At the r²SCAN+U level, Mn3O4 (manganese(II,III) oxide) in Pbam, No. 55 shows a net magnetic moment μ of 0.00 μB per atom. Measurements on Mn3O4 (I41/amd) find a saturation moment per atom of 0.267 μB (in a field of 10 kOe).

According to r2SCAN, NaAlSnS4 in I-4, No. 82 has a net magnetic moment μ of 0.00 μB per atom.

At the PBE level, TiCl3 (titanium trichloride) in R32, No. 155 shows a net magnetic moment μ of 0.25 μB per atom.

At the HSEsol level, Sr2SnS4 in Ama2, No. 40 shows a net magnetic moment μ of 0.00 μB per atom.

At the r²SCAN+rVV10 level, BN (boron nitride) in P6_3mc, No. 186 shows a net magnetic moment μ of 0.00 μB per atom.

At the r²SCANh level, La3BiO2S4 in P4/nmm, No. 129 shows a net magnetic moment μ of 0.00 μB per atom.

According to r2SCAN, Cd2CoVO5 in Cc has a net magnetic moment μ of 0.00 μB per atom.

According to r2SCAN, KGdPt4 in F-43m has a net magnetic moment μ of 1.22 μB per atom.

At the r²SCAN+rVV10 level, BaMg4GeAs2 in P6_3/mmc, No. 194 shows a net magnetic moment μ of 0.00 μB per atom.

According to r2SCAN, Y2Mg3ZrSi4 in Amm2, No. 38 has a net magnetic moment μ of 0.00 μB per atom.

According to r2SCAN, Ca2BN2F in Pnma, No. 62 has a net magnetic moment μ of 0.00 μB per atom.

According to r2SCAN, KTcO2F in P4/mmm has a net magnetic moment μ of 0.00 μB per atom.

At the r²SCAN+rVV10 level, Cs2LiDyCl6 in Fm-3m (remark: 4f moments left out) shows a net magnetic moment μ of 0.00 μB per atom.

At the r2SCAN level, NaGeOsO6 in P312, No. 149 shows a net magnetic moment μ of 0.00 μB per atom.

At the HSE06 level, half-Heusler TiPdSn in F-43m shows a net magnetic moment μ of 0.00 μB per atom.

At the r²SCAN+U level, FeCr2O4 (iron chromite) in Cmcm, No. 63 shows a net magnetic moment μ of 0.00 μB per atom. As measured, FeCr2O4 (spinel, Fd-3m) has a saturation moment per atom of 0.11 μB.

According to r2SCAN, AuAsF6 in R-3m, No. 166 has a net magnetic moment μ of 0.00 μB per atom.

At the r2SCAN level, CsRuOBr4 in P4_2/mmc, No. 131 shows a net magnetic moment μ of 0.00 μB per atom.

According to HSEsol, Cs2PdI3Cl3 in R3m, No. 160 has a net magnetic moment μ of 0.00 μB per atom.

At the r2SCAN level, Mg6Cu7Al3Si2 in C2/m, No. 12 shows a net magnetic moment μ of 0.00 μB per atom.

According to r²SCAN+D4, (H5O2)(Cl2)Cl in P2/m has a net magnetic moment μ of 0.00 μB per atom.

At the PBE level, CaTi2O4 in Cmcm, No. 63 shows a net magnetic moment μ of 0.00 μB per atom.

At the r2SCAN level, PdBi in R3m, No. 160 shows a net magnetic moment μ of 0.00 μB per atom.

At the PBE level, Hf2Ir2Sn in P3m1, No. 156 shows a net magnetic moment μ of 0.00 μB per atom.